Calculations on the point defect K_i in ordered GeSe0.25S0.75 in P-1 (an ordered alloy) with r²SCAN+rVV10 (remark: the guest may have taken a host atom's site; this charge state isn't settled) yield a r_min(K–S), charge state q = +1 of 2.96 angstrom, a r_min(K–S), charge state q = 0 of 3.00 angstrom and a r_min(K–S), charge state q = -1 of 3.01 angstrom.